When Se5 Ta1 V1 (Pm, monoclinic) is calculated with PBE+U (remark: doubtful), the CBM effective mass is 2.11 m_0.

When Al4Sb3P (P-43m) (+3% uniaxial strain along [111], other dimensions held) is calculated with PBE+D3, the CBM effective mass is 0.20 m_0.

We ran DFT-LDA on O6 Pb2 Sn1 Ti1 (Pmm2, orthorhombic) and found that its CBM effective mass is 0.68 m_0.

We ran r2SCAN meta-GGA on β-NaS (at 4 GPa) and found that its CBM effective mass is 0.57 m_0.

When Ge1 O6 Si2 (C222, orthorhombic) is calculated with GLLB-SC, the CBM effective mass is 0.59 m_0.

We ran r2SCAN meta-GGA on F2 H1 K1 (I4/mcm, tetragonal) (+1.5% uniaxial strain along [100], other dimensions held) and found that its CBM effective mass is 0.57 m_0.

When an isolated sheet of Mo1 Se4 W1 (+3% biaxial strain in its plane) is calculated with DFT (PBEsol), the CBM effective mass is 0.37 m_0.

We ran DFT (PBE) on Ge1 O8 Ti1 Zr2 (C2/m, monoclinic) (on the lattice of HfZr2TiO8) and found that its CBM effective mass is 0.72 m_0.

When Lu2 O4 Zn1 (I4/mmm, tetragonal) is calculated with SCAN, the CBM effective mass is 0.35 m_0.

When NiAs-type BaO (P63/mmc) (-2.4% uniaxial strain along [1-100]) is calculated with DFT-LDA (remark: doubtful), the CBM effective mass is 0.53 m_0. In the lab, unstrained BaO (phase not stated) shows an electron mass of 0.86 m_e (500 to 700 K, polaron, Hall mobility).

When Ge1 O8 Si1 Sn2 (P2/m, monoclinic) (+4.5% biaxial strain in the (001) plane) is calculated with DFT (PBE), the CBM effective mass is 0.19 m_0.

We ran PBE+D3(BJ) on Cl1 Hg1 I1 (P$\bar{4}$m2, tetragonal) (+4.5% shear strain between [100] and [001]) and found that its CBM effective mass is 0.20 m_0.

When Ba1 O9 Sr2 Ti3 (P$\bar{3}$m1, trigonal) is calculated with DFT (PBEsol), the CBM effective mass is 0.55 m_0.

We ran DFT (PBE) on H2 Nb1 O6 Ta1 (R3, rhombohedral) and found that its CBM effective mass is 0.78 m_0.

We ran PW91 on B2 Ba1 O6 Zr1 (R$\bar{3}$, rhombohedral) (-2% biaxial strain in the (0001) plane) (remark: doubtful) and found that its CBM effective mass is 2.07 m_0.

When Ga1 In2 N5 Sc2 (Cm, monoclinic) is calculated with r2SCAN meta-GGA, the CBM effective mass is 0.22 m_0.